DFT results

| compound | space group | case | theory | remark | density of states N(E) averaged over approximately E_F ± 0.4 eV [states/eV per atom] |
|---|---|---|---|---|---|
| V3W3N4 | P4mm | neutral N vacancy (site 1 of 4), 40-atom cell | DFT-HSE06 | - | 0.377 |
| CuZnBi | F4̄3m | Te_Bi, 6.25% Te | DFT-PBEsol | doubtful | 0.328 |
| Pb₃Sn₂HgTe₆ | Pm | Al_Pb (site 2 of 3), 1 in 6 | TASK | - | 0.196 |
| PtPd₂Te₆ | P3̄m1 | - | vdW-DF3-opt1 | - | 0.463 |
| TiAuIn₂ | P4/mmm | neutral V_Au, 32-atom cell | DFT-r2SCAN | - | 0.575 |
| Y₃WO₇ | C222₁ | neutral Y_W, 44-atom cell | WC | - | 0.180 |
| Ca2AgIn | Fm-3m | Hg substituting for Ag, 1 in 8 | r²SCAN+SOC | - | 0.575 |
| Ca4Pd3Sb8 | P-4m2 | Cd substituting for Pd (site 2 of 3), 1 in 6 | mBEEF | - | 0.603 |
| VRuCoSi3 | R3m | neutral Co vacancy, 24-atom cell | DFT-PBEsol | - | 0.597 |
| WAl₄ | Cm | - | r²SCAN+SOC | - | 0.300 |
| Ta₁₂V | R3̄m | neutral Va_Ta (16-fold site), 52-atom cell | SCAN+rVV10 | - | 0.979 |
| WMo₂Ge₄Si₂ | Fmm2 | - | AM05 | - | 0.205 |
| HfZrC | P3m1 | - | DFT-PBEsol | - | 0.768 |
| YTi₂Rh₂ | I4/mmm | - | mBEEF | - | 0.872 |
| Ca3Mg2Ag | P4/mmm | In substituting for Mg, 1 in 8 | mTASK | - | 0.577 |
| Ir₂CuAl₄ | R3̄m | neutral V_Cu, 49-atom cell | DFT-PBEsol | - | 0.290 |
| CoAgAl₃ | P3m1 | - | GAM | - | 0.359 |
| Ag₂ZnIn | I4/mmm | Cd_Ag, 1 in 16 | DFT-HSE06 | - | 0.266 |
| L12 AuCu₃ | - | Lu_Au, 1 in 8 | DFT-r2SCAN | - | 0.297 |
| YRu₂Zn₂C | P4/mmm | - | DFT-HSE06 | - | 0.343 |
| Hf3Ta4C7 | P1 | - | DFT-HSE06 | - | 0.209 |
| ZnIn2 | Fm-3m | Tl substituting for In, 1 in 16 | DFT-r2SCAN | doubtful | 0.300 |
| TaNb₃C₄ | Pm3̄m | - | DFT (LDA) | - | 0.359 |
| nickel disilicide (NiSi₂) | I4/mmm | neutral Ni_Si, under -0.75% of biaxial strain in the (001) plane, 24-atom cell | DFT-PBEsol | - | 0.304 |